When the (110) Al₃Ru₅Ti₂ surface in No. 10 (5.5 Å thick) is calculated with HISS (remark: doubtful: it includes the strain energy of another functional's geometry), the surface energy is 3.18 J/m².

We ran HSE06 on a (110) film of TiTaWAl (about 12 Å thick) and found that its work function is 4.91 eV.

We ran vdW-DF-C09 on CrS₂Sb₃Se₆ in No. 12 and found that its density of states within about 0.4 eV of the Fermi level is 0.316 states/eV per atom, its spin polarisation near the Fermi level is -2.72 % and its largest spin moment on one atom is 2.394 μB.

When SrMg6Al2 in P4/mmm is calculated with r2SCAN+rVV10, the density of states within about 0.4 eV of the Fermi level is 0.414 states/eV per atom.